Al2As2In3N3 [Cm]; r2SCAN; volume: 17.5 Å3/atom
V-Cr-Mo compound V8CrMo [C2/m]; r2SCAN; mass per unit volume: 6.961 g/cm^3; average distance from each atom to its closest neighbor: 2.537 Å; lattice parameter along the a axis: 12.19 Å; cell parameter along the b axis: 4.197 Å; c: 5.232 Å; conventional unit cell angle β: 98.08 °
Ru3Si [Fm-3m]; PBEsol; volume: 13.2 Å3/atom
beryllium mercury lead selenide (BeHgPbSe4) [Aem2]; PBEsol; ΔEf: -0.25 eV atom⁻¹
H2O6P2Zr [P-3m1], -0.8% (0001) biaxial strain; r2SCANh; calculated minimum direct energy gap: 6.019 eV
ordered Cu2Cd0.5Hg0.5Br4 [Amm2]; ωB97X; strong optical absorption onset E_onset at 10 μm⁻¹: 6.404 eV; 589 nm reflectivity: 7.777 %; index of refraction n for 589 nm light: 1.773; 589 nm extinction coefficient: 0.000; index of refraction n for 193 nm light: 2.334; 193 nm extinction coefficient: 0.166
AuClI2Rb4 [P-1]; SCAN+rVV10 (remark: doubtful: it includes the strain energy of another functional's geometry); ΔEf: -1.54 eV atom⁻¹
Cu2GeSe4Sr [I-42m]; PBEsol; mass per unit volume: 5.467 g/cm^3; average distance from each atom to its closest neighbor: 2.484 Å; lattice parameter along the a axis: 6.574 Å; c: 8.477 Å; average nearest-neighbor distance at the 3-coordinate Se site: 2.434 Å [lab value: Cu2GeSe4Sr (orthorhombic, Ama2): density = 5.279 g/cm³ (single crystal, from X-ray cell)]
copper vanadium oxide (CuV2O6) [P-1]; r2SCAN (remark: doubtful: it includes the strain energy of another functional's geometry); ΔEf: -2.15 eV atom⁻¹
niobium vanadium bromide (NbVBr6) [Fm-3m], under 1 GPa; vdW-DF; calculated band gap Eg: 0.00 eV
Co-Pt-Cu compound Co3PtCu4 [P2/m], +0.8% (001) biaxial strain; r2SCAN; mean density of states in a window of roughly ±0.2 eV centred on EF: 0.598 states/eV per atom; spin polarisation of the electronic states near the Fermi level: -54.64 %; maximum local spin moment: 1.973 Bohr magnetons; strain energy per atom: 0.394 meV atom⁻¹; avg. in-plane stress (+ = tension): 0.784 GPa
CdHgZn4O6 [P3m1]; MACE-MPA-0+D3(BJ) (machine-learned potential); volume: 13.7 Å3/atom
gallium aluminum antimonide (Ga5Al2Sb7) [I-4m2], uniaxial strain ε = +2.4% along [001]; PET-MAD-S 1.6+D3(BJ) (machine-learned potential); volume: 28.8 Å3/atom
delta′-NbN [P63/mmc], +1.12% shear strain between [0001] and [1-100]; BLYP; mean density of states in a window of roughly ±0.2 eV centred on EF: 0.220 states/eV per atom; average electron speed at the Fermi level: 4.100 10⁵ m/s; strain energy per atom: 0.735 meV atom⁻¹; shearing stress (τ): 1.891 GPa
Li2O6SiW [R3]; r2SCAN (remark: doubtful: two programs disagree under PBEsol); harmonic mean of the directional hole effective masses: 3.049 m0
Ta2Mn2Cr3Ru [Pmmm]; PBEsol (remark: doubtful); bulk modulus B0: 201 GPa